Computed values

With r²SCAN-D4/SMD//B3LYP-D4 with no outer waters, we obtain for the aqueous equilibrium [Ni(NH3)(H2O)5]²⁺ + NH3 ⇌ [Ni(NH3)2(H2O)4]²⁺ + H2O (remark: the same calculation in ωB97M-V/SMD missed its lab check; the method's mean absolute error on like measurements is 8.8 log units) a log10 of the binding constant at 25 °C of 5.4.

Calculations on [In(H2O)6]^3+ + C4H5NO4^2- = [In(C4H5NO4)(H2O)4]^+ + 2 H2O (aqueous) (ligand, in any protonation state: iminodiacetate) with PBE0-D3(BJ)/SMD//B3LYP-D4 with 12 explicit outer waters (remark: the same calculation in ωB97M-V/SMD missed its lab check; the method's mean absolute error on like measurements is 2.2 log units; a structure keeps a stray imaginary mode) yield a log10 of the binding constant at 25 °C of 17.1.

Calculations on the reaction [Ga(C2O4)(H2O)4]⁺ + C2O4²⁻ ⇌ [Ga(C2O4)2(H2O)2]⁻ + 2 H2O in aqueous solution (ligand, in any protonation state: oxalate) with PBE0-D3(BJ)/SMD//B3LYP-D4 with 12 explicit outer waters (remark: the same calculation in ωB97M-V/SMD missed its lab check; the method's mean absolute error on like measurements is 2.2 log units) yield a log10 of the binding constant at 25 °C of 6.1.

With PBE0-D3(BJ)/SMD//B3LYP-D4 with no outer waters, we obtain for the reaction [Mn(NH3)4(H2O)2]²⁺ + NH3 ⇌ [Mn(NH3)5(H2O)]²⁺ + H2O in aqueous solution (remark: the same calculation in ωB97M-V/SMD missed its lab check; the method's mean absolute error on like measurements is 8.8 log units) a log10 of the binding constant at 25 °C of 2.8.

With DLPNO-CCSD(T)/CBS//B3LYP-D4 plus ωB97M-V/SMD solvation with no outer waters, we obtain for the aqueous equilibrium [In(H2O)6]³⁺ + CN⁻ ⇌ [In(CN)(H2O)6]²⁺ (ligand, in any protonation state: cyanide) (remark: the same calculation in ωB97M-V/SMD missed its lab check; the method's mean absolute error on like measurements is 9.5 log units) a log10 of the binding constant at 25 °C of 13.3.

With ωB97M-V/SMD//B3LYP-D4 with 12 explicit outer waters plus a DLPNO-CCSD(T) correction found without them, we obtain for the aqueous equilibrium [Zn(H2O)6]²⁺ + C2H3O2⁻ ⇌ [Zn(C2H3O2)(H2O)5]⁺ + H2O (ligand, in any protonation state: acetate) (remark: the same calculation in ωB97M-V/SMD missed its lab check; the method's mean absolute error on like measurements is 2.3 log units) a log10 of the binding constant at 25 °C of 2.9.

With PBE0-D3(BJ)/SMD//B3LYP-D4 with 12 explicit outer waters, we obtain for the anation of aqueous [Zn(H2O)6]²⁺ by Br⁻ yielding [ZnBr(H2O)5]⁺ + H2O (remark: the same calculation in ωB97M-V/SMD missed its lab check; the method's mean absolute error on like measurements is 2.2 log units) a log10 of the binding constant at 25 °C of 0.6.

With PBE0-D3(BJ)/SMD//B3LYP-D4 with no outer waters, we obtain for [Bi(NH3)5(H2O)2]³⁺ + NH3 ⇌ [Bi(NH3)6(H2O)]³⁺ + H2O in water (remark: the same calculation in ωB97M-V/SMD missed its lab check; the method's mean absolute error on like measurements is 8.8 log units) a log10 of the binding constant at 25 °C of 1.9.

Calculations on aqueous complex formation ([Zn(H2O)6]^2+ + HO2^- = [Zn(HO2)(H2O)5]^+ + H2O) (ligand, in any protonation state: peroxide) with LC-ωPBE-D3(BJ)/SMD//B3LYP-D4 with no outer waters (remark: the same calculation in ωB97M-V/SMD missed its lab check; the method's mean absolute error on like measurements is 8.8 log units) yield a log10 of the binding constant at 25 °C of 9.4.

Calculations on the reaction [Cu(H2O)6]²⁺ + C2H3N3 ⇌ [Cu(C2H3N3)(H2O)5]²⁺ + H2O in aqueous solution (ligand, in any protonation state: 1,2,3-triazole) with PBE0-D3(BJ)/SMD//B3LYP-D4 with no outer waters (remark: the same calculation in ωB97M-V/SMD missed its lab check; the method's mean absolute error on like measurements is 8.8 log units) yield a log10 of the binding constant at 25 °C of 4.3.

With ωB97M-V/SMD//B3LYP-D4 with 12 explicit outer waters plus a DLPNO-CCSD(T) correction found without them, we obtain for [Au(H2O)4]³⁺ + C2H3N3 ⇌ [Au(C2H3N3)(H2O)3]³⁺ + H2O in water (ligand, in any protonation state: 1,2,4-triazole) (remark: the same calculation in ωB97M-V/SMD missed its lab check; the method's mean absolute error on like measurements is 2.3 log units) a log10 of the binding constant at 25 °C of 10.3.

With LC-ωPBE-D3(BJ)/SMD//B3LYP-D4 with no outer waters, we obtain for the aqueous equilibrium [VOF(H2O)4]⁺ + F⁻ ⇌ [VOF2(H2O)3] + H2O (remark: the same calculation in ωB97M-V/SMD missed its lab check; the method's mean absolute error on like measurements is 8.8 log units) a log10 of the binding constant at 25 °C of 17.9.